amorphous oxide of Ga and Zn in the atomic ratio 1:5, Zn atom (bonded to 4 O; to 3 O without the defect; 3.82 Å from the defect) at interstitial H (charge -1; as H on metal; nearest metals Zn at 1.6 Å, Zn at 1.8 Å, Zn at 3.0 Å, Zn at 3.0 Å and Zn at 3.2 Å) by r²SCAN (remark: not checked against measurements; a learned potential made the glass; usually not the lowest form at this charge; without the cell's charged background, about 0.2 eV higher per unit of positive charge; with the core hole its sign may differ) → Zn 1s binding energy shift without final-state effects, relative to the Zn average in the defect-free film 0.26 eV, initial-state contribution to the Zn 1s binding energy shift, referenced to the same atom with no defect present -0.84 eV
pristine Al(111), F atom (bonded to W; F-W 1.87 Å) of intact adsorbed WF6, surface concentration Γ = 0.91 nm⁻² by RPBE ΔSCF on r²SCAN+rVV10 geometries (remark: not checked against measurements; partly dissociated, with a bond stretched by over 18%; at best metastable, as a reacted form is lower) → F 1s binding energy shift relative to F bonded to W in gas-phase WF<sub>6</sub> (work function of the adsorbate-free surface added) -5.07 eV
bilayer of BiTeI (Te-Bi-I from the bottom) on BiTeI (I-Bi-Te from the bottom) in AcB BaC stacking, site order: bottom to top, uppercase = anion by rev-vdW-DF2 (remark: not checked against measurements; sensitive to the choice of valence shells) → ΔE vs. AcB CbA stacking 98.90 meV per unit cell, perpendicular distance between facing atomic planes of neighbouring layers 3.965 Å
CH2 adsorbed on Mo(110) precovered with 1.1 PhMe per nm², periodic surface cell of 1.75 square nanometres by rev-vdW-DF2 → smallest bond length between C of the adsorbate and Mo of the surface 2.20 Å, smallest bond length between H of the adsorbate and Mo of the surface 2.01 Å, longest C–H bond in the adsorbed species 1.16 Å
wurtzite AlN doped with 33.3% Y on the cation sites, +2% biaxially strained (0001) film, disorder represented by a single Al<sub>32</sub>Y<sub>16</sub>N<sub>48</sub> SQS, concerted polarization flip through the flat-layered hexagonal structure by HSE06 on r²SCAN+rVV10 geometries (remark: not checked against measurements) → polarization switching barrier 228.8 meV per formula unit
the gas-phase dissociation W(OMe)3 → W(OMe)2 + OCH3 by CCSD(T)//ωB97X-D3(BJ) (remark: not checked against measurements; a ground state's spin is unsure) → BDE at 0 K 3.64 eV
Hf<sub>0.5</sub>Zr<sub>0.5</sub>O<sub>2</sub> in the orthorhombic Pbcn structure with 3.12% Mg and 6.25% Ta substitution on the cation sublattice, fully relaxed Zr<sub>15</sub>Hf<sub>14</sub>Ta<sub>2</sub>MgO<sub>64</sub> supercell, one special quasi-random structure by r²SCAN+rVV10 → Ta effective coordination number 5.8, mean bond length around Ta 1.986 Å, Hf effective coordination number 5.8, mean bond length around Hf 2.078 Å, Zr effective coordination number 5.7, mean bond length around Zr 2.093 Å
tetragonal magnesium difluoride, Pb incorporated on the Mg sublattice, each chemical potential set to the energy per atom of the pure element by r²SCAN with HSE06 band edges (remark: not checked against measurements) → formation energy ΔE<sub>f</sub> with the Fermi level at the center of the bandgap 5.62 eV, preferred defect charge q with the electron chemical potential at mid-gap 0.00 e